Calculated properties

HSE06-D3(BJ)//r2SCAN+rVV10 predicts that the reaction Zr* + 4 F* + DME(g) → Zr vacancy + ZrF4(DME)(g) (DME = 1,2-dimethoxyethane) at a top Zr atom (originally bonded to 6 F; already out on the surface, 6.4 Å from its lattice site) on fluorinated m-ZrO2(-111) with 18.0 F/nm² (in a rebuilt form of the surface, 1.33 nm² cell) (remark: not checked against measurements; the surface has many rebuilt forms, and lower ones may exist; the surface is metastable, as it has a lower form) has an overall reaction energy per atom removed of 1.26 eV. r2SCAN+rVV10 gives the reaction Cu* + Cl* + C2H6(g) → Cu vacancy + Cu(C2H5)(g) + HCl(g) at a top Cu atom (originally bonded to 3 Cl) on CuCl(110) (1.60 nm² cell) (remark: this method missed its lab check on which materials etch; the whole slab distorted, so it may not be the real surface) an overall reaction energy per atom removed of 4.46 eV.